First-principles data

When the aqueous cleavage of the B-O bond of [B(OH)2(OOH)-OH]⁻ by H2O2 (keeping its O-O bond) (3 further explicit waters, etchant at 1 mol/L, dissociative path) is calculated with r2SCAN-D4/SMD//B3LYP-D4 (remark: this method missed its lab check), the effective activation Gibbs energy at 25 °C (maximum rise above the lowest preceding minimum, reactants included) is 47.5 kJ mol⁻¹ and the log10 of the Eyring rate constant per bond (s⁻¹) at 25 °C and 1 M etchant is 4.5.
When Si–Ge bond oxidation by peracetic acid (PAA) in water for the Si(OSiH3)(GeH3)2-GeH3 cluster model of SiGe beneath its native oxide (3 further explicit waters, etchant at 1 mol/L, an alternative to the lowest path found, multistep oxidation) is calculated with ωB97M-V/C-PCM//B3LYP-D4 (remark: this method missed its lab check; ωB97M-V's barriers for Ge and SiGe are far above those from measured etch rates), the effective activation Gibbs energy at 25 °C (maximum rise above the lowest preceding minimum, reactants included) is 119.8 kJ mol⁻¹.
We ran ωB97M-V/SMD//B3LYP-D4 on H3PO4-assisted hydrolysis of the Si–N bond in the silicon nitride cluster model Si(NHSiH3)3-NH2 in aqueous solution (3 further explicit waters, etchant at 1 mol/L, associative path) (remark: this method missed its lab check; ωB97M-V's Si-N barriers are far below those from measured etch rates) and found that its effective activation Gibbs energy at 25 °C (maximum rise above the lowest preceding minimum, reactants included) is 54.0 kJ mol⁻¹ and its log10 of the Eyring rate constant per bond (s⁻¹) at 25 °C and 1 M etchant is 3.3.
We ran LC-ωPBE-D3(BJ)/SMD//B3LYP-D4 on the splitting of the germanium–hydrogen bond of Ge(SiH3)(OH)2–H (a cluster mimicking SiGe) by HF dissolved in water (3 further explicit waters, etchant at 1 mol/L, direct path with no adduct) (remark: this method missed its lab check; a lower path may exist; ωB97M-V's barriers for Ge and SiGe are far above those from measured etch rates) and found that its effective activation Gibbs energy at 25 °C (maximum rise above the lowest preceding minimum, reactants included) is 121.1 kJ mol⁻¹ and its log10 of the Eyring rate constant per bond (s⁻¹) at 25 °C and 1 M etchant is -8.4.
When the aqueous cleavage of the Si-O bond of SiF3-OB(OH)3⁻ (a cluster model of borosilicate glass) by F⁻ (3 further explicit waters, etchant at 1 mol/L, associative path) is calculated with LC-ωPBE-D3(BJ)/SMD//B3LYP-D4 (remark: this method missed its lab check; continuum solvation is poor at so high a charge), the effective activation Gibbs energy at 25 °C (maximum rise above the lowest preceding minimum, reactants included) is 50.7 kJ mol⁻¹ and the log10 of the Eyring rate constant per bond (s⁻¹) at 25 °C and 1 M etchant is 3.9.
When aqueous-phase Si–N bond breaking by HF in silicon nitride modeled by the Si(NH2)3-NHSi(NH2)3 cluster (3 further explicit waters, etchant at 1 mol/L, an alternative to the lowest path found, associative path) is calculated with LC-ωPBE-D3(BJ)/SMD//B3LYP-D4 (remark: this method missed its lab check; ωB97M-V's Si-N barriers are far below those from measured etch rates), the effective activation Gibbs energy at 25 °C (maximum rise above the lowest preceding minimum, reactants included) is 58.2 kJ mol⁻¹.
We ran ωB97M-V/C-PCM//B3LYP-D4 on H3PO4-assisted hydrolysis of the Si–O bond in Si(OSiH3)(CH3)2-OSiH3 (a low-k organosilicate cluster model) in aqueous solution (3 further explicit waters, etchant at 1 mol/L, direct path with no adduct) (remark: this method missed its lab check) and found that its effective activation Gibbs energy at 25 °C (maximum rise above the lowest preceding minimum, reactants included) is 112.9 kJ mol⁻¹ and its log10 of the Eyring rate constant per bond (s⁻¹) at 25 °C and 1 M etchant is -7.0.
We ran ωB97M-V/C-PCM//B3LYP-D4 on Si–O bond cleavage in Si(OSiH3)2(OH)-OH (a cluster model of SiO2) by F⁻ in aqueous solution (3 further explicit waters, etchant at 1 mol/L, associative path) (remark: this method missed its lab check) and found that its effective activation Gibbs energy at 25 °C (maximum rise above the lowest preceding minimum, reactants included) is 76.9 kJ mol⁻¹ and its log10 of the Eyring rate constant per bond (s⁻¹) at 25 °C and 1 M etchant is -0.7.